DFT results

r2SCAN run on tetragonal Na2LiSbSe4 (I-4, tetragonal) finished: average volume per atom = 27.6 A^3/atom
r2SCAN run on trigonal MoCo3Si5 (P3m1, trigonal) finished: mass per unit volume = 5.837 g/cc, avg. NN distance rNN = 2.301 Å, lattice parameter a = 3.772 Å, lattice constant c = 9.537 Å, ⟨dNN⟩ (Co site, 8-fold coordination) = 2.336 Å
revPBE0 run on tetragonal Ag4SeF2 (I4/mmm, tetragonal), on the lattice of Ag4SF2 finished: computed min. direct gap = 4.011 eV
PET-OMat-S (machine-learned potential) run on cubic MgLuCu2 (Fm-3m, cubic) finished: ΔEf = -0.20 eV/atom